Calculated properties

compound  symmetry  functional  bulk elastic modulus [GPa]
Ti4NiPd  P4/mmm  r2SCAN  152
BaSr₂MnO₅  I4/mcm  r2SCAN+U  90
NaLiSe  Pnma  r2SCAN  33
TiNb₃O₆  R3̄  r2SCAN+U  164
BaLaPt8B2  P6/mmm  r2SCAN  175
Ni5SbSe2  I4/mmm  r2SCAN+rVV10  58
CeO(SeO₄)  C2/c  r2SCAN  29
ScNi2In  Fm-3m  r2SCAN  133
ordered CrSe₀.₅S₁.₅  P3m1  r2SCAN+rVV10  41
La2Sc2Ge2N  I4/mmm  r2SCAN  84
CaIn₂Sn  P4/mmm  r2SCAN  45
CsC₂N₇O₆  P1̄  r2SCAN  9
CaRuGe  P4/nmm  r2SCAN  71
WFe₄Pd  F4̄3m  r2SCAN  186
TbNiIn₂  Cmcm  r2SCAN  90
ZrV2Se4  Cm  r2SCAN  65
Sr₄Pt₃Si  Pmm2  r2SCAN  49
beta-BaHf(PO₄)₂  -  r2SCAN  73
LaNiRhAs₂  P4/nmm  r2SCAN  133
Hf₃Al₃C₅  P6₃/mmc  r2SCAN  213
Cu₄AuAl  C2/m  r2SCAN  155
ordered Zr₀.₅Ti₀.₅Mn₂  R3m  r2SCAN  72
monoclinic PdSe₂  -  r2SCAN  54
Ba₂InZrO₆  Fm3̄m  r2SCAN  130